Simulation summary

compound & symmetry & system & method & remark & surface energy σ [J/m^2] \\
\hline
Ag3In2Sn2 & C2/m & (001) surface, 9.6 Å film & HSE06 & doubtful: it includes the strain energy of another functional's geometry & 0.42 \\
orthorhombic dicobalt silicide & - & (110) surface plane, 8.8-Å-thick slab & r2SCAN & - & 2.46 \\
LaNi2Al5 & Immm & (010) surface, 10.5 Å film & r2SCAN & - & 1.66 \\
ScRh3 & Pm-3m & (311) surface, 4.7 Å film & PBEsol & - & 2.47 \\
In$_{2}$AlN$_{2}$P & Imm2 & (010) surface plane, 10.0-Å-thick slab & PET-OMAD-S (machine-learned potential) & - & 0.08 \\
CaY$_{2}$Ru & P4/mmm & (110) surface plane, 7.2-Å-thick slab & r2SCAN & - & 1.00 \\
Y8Al & I4/mmm & (110) surface, 14.8 Å film & rMS-RPBEl & doubtful: it includes the strain energy of another functional's geometry & 0.98 \\
La$_{2}$NiAu$_{2}$ & C2/m & (001) surface plane, 10.5-Å-thick slab & HSE06 & doubtful: it includes the strain energy of another functional's geometry & 0.85 \\